DFT results

With rev-vdW-DF2, we obtain for the band of the torsion of OH bonded to Hf (the higher in wavenumber of 2 such; one mode per cell) at the reacting site after the step O-Hf(C5H5)(NMe2)(OH)* + H2O → O-Hf(C5H5)(OH)2* + HNMe2 (earlier: HfCp(NMe2)3 binds at O-H and loses NMe2 as HNMe2, then H2O replaces the grafted group's NMe2 with OH, releasing HNMe2) on Q³ α-cristobalite SiO2(101) surface (4.9 SiOH nm⁻²) (slab model with a cell area of 1.6 nm²) (remark: not checked against measurements; the product may have lower forms; less sure, as it couples to atoms that were held) an infrared intensity per cell for polarization perpendicular to the surface of 59 km/mol.

With r2SCAN+rVV10, we obtain for a bilayer of H-MoSeTe (Se-Mo-Te from the bottom) on H-MoSeTe (Te-Mo-Se from the bottom) sliding from AbA BaB to AbA CbC stacking (stacking notation starts at the bottom, capitals mark anions) (remark: not checked against measurements) a maximum interlayer shear stress τ_max (from AbA BaB stacking) of 453 MPa.

With ωB97X-D3(BJ), we obtain for a ligand-exchange intermediate for RhCl(PF3)2(g) + SiH(CH3)3(g) → RhH(PF3)2(g) + SiCl(CH3)3(g) (2S+1 = 1, sole reacting bonds present: Rh–Cl (reactant side), Rh–H (product side)) a S − S(separated reactants) at 298 K and 1 bar of -180.9 J/(mol K), a Rh–Si bond length (additional bond between the reactants) of 2.34 Å, a Rh-Si Mayer bond order (extra bond between the reactants) of 0.86 and a total Hirshfeld charge of the reactant 1 fragment of -0.01 e.

Calculations on an ordered monolayer of the amine C10H6F17N (R-NH2 → RNH2*, R = 1H,1H,2H,2H-perfluorodecyl) on adsorbate-free AlN(10-10) with optB88-vdW on rev-vdW-DF2 geometries (remark: not checked against measurements; a small difference, which magnifies errors; at one density or more, protons moved, so the layer isn't quite the equation's product) yield a ΔE per added molecule (2.16 → 2.59 molecules/nm², ΔE < 0 favorable) of -3.9 eV and a ΔE per added molecule (2.59 → 3.24 molecules/nm², ΔE < 0 favorable) of -3.6 eV.

With r²SCAN, we obtain for diamond-structure Ge (Fd-3m) in which Mg replaces 0.781% of the atoms (N_Mg = 3.4×10²⁰ cm⁻³) (periodic arrangement of neutral dopant atoms, undoped bulk r2SCAN cell dimensions, without spin-orbit coupling, E_CBM evaluated at L) (remark: not checked against measurements) a free-hole count per dopant of 2.

Calculations on an Al–B defect pair (Al_Si–B_C) in 4H-silicon carbide (4H polytype, charge -1, spin 1/2, on the hexagonal site of Si and the quasi-cubic site of C, about Cs symmetry, nucleus: Al with 3 C at 1.96 Å and 1 B at 2.12 Å, part of the defect, 2.12 Å from the atom with the most spin) with PBEsol on HSE06 geometries (remark: the isotropic part lacks core polarization) yield a ²⁷Al isotropic hyperfine coupling constant of 59.4 MHz and a ²⁷Al dipolar hyperfine coupling b (A∥ = a_iso + 2b) of 24.9 MHz.

Calculations on the band of the bend of OH bonded to two Hf (the highest in wavenumber of 3 such; one mode per cell) at the reacting site before the step O-H* + O-HfCl3* → (O)2HfCl2* + HCl (earlier: HfCl4 binds at O-H and loses Cl as HCl; one surface proton had also moved) on hydroxylated (001) surface of monoclinic HfO2 with 7.6 bridging OH groups per nm² (slab model with a cell area of 1.1 nm²) with rev-vdW-DF2 (remark: not checked against measurements) yield an infrared intensity per cell for polarization perpendicular to the surface of 0.0 km/mol.

With DFT-LDA, we obtain for a bilayer of GaSe-type Ga2SSe (S-Ga-Ga-Se from the bottom) on SnS2 in AbC BaaB stacking (atomic planes listed from the bottom, A/B/C for anions, layers strained to share one in-plane unit cell) (remark: not checked against measurements) an energy relative to AbC AccA stacking of 3.54 meV per unit cell, a perpendicular distance between facing atomic planes of neighbouring layers of 2.898 Å, an electrostatic potential offset between vacuum plateaus (top minus bottom) of 227.2 mV, an ω_shear (rigid layers) of 18.2 cm⁻¹ and a layer-breathing phonon frequency with the layers treated as rigid of 29.5 cm⁻¹.

With r2SCAN+rVV10, we obtain for InMe3 adsorbed on bare anatase TiO2(001) (intact molecule, surface coverage 0.78 nm^-2) (remark: partly dissociated, with a bond stretched by over 18%; the real surface's reconstruction is left out; the surface is metastable, as it has a lower form; at best metastable, as a reacted form is lower in r2SCAN+rVV10; a bond of the surface opens) an adsorbate net charge from Bader analysis of 0.26 e and an adsorption-induced vacuum level shift of -0.40 eV.

With r2SCAN+rVV10 on rev-vdW-DF2 geometries, we obtain for an ordered monolayer of the amine C4H11N (R-NH2 → RNH2*, R = butyl) on bare wurtzite ZnO(10-10) (remark: not checked against measurements; a small difference, which magnifies errors) a ΔE per added molecule (2.98 → 3.98 molecules/nm², ΔE < 0 favorable) of -1.1 eV and a ΔE per added molecule (3.98 → 4.47 molecules/nm², ΔE < 0 favorable) of -1.0 eV.

With RPBE on r2SCAN geometries, we obtain for Co on Si's site in Pd2Si (space group P-62m) (the lowest of the inequivalent sites) (remark: not checked against measurements) a heat of solution of cobalt (references: bulk Co and bulk Si) of 2.24 eV.

Calculations on Mn randomly substituted for Mo in molybdenum (Mo) (space group #229) (defect-to-lattice-site ratio 12.0:100, initial spin moments aligned parallel, no thermal displacements, directional average) with PBEsol + Kubo-Greenwood (remark: functionals differ widely on it; from only two cells) yield a spin-resolved residual resistivity for spin aligned with the starting magnetization of 80 μΩ-cm and a spin-down residual resistivity (spin antiparallel to the initial moments) of 7.6 μΩ-cm.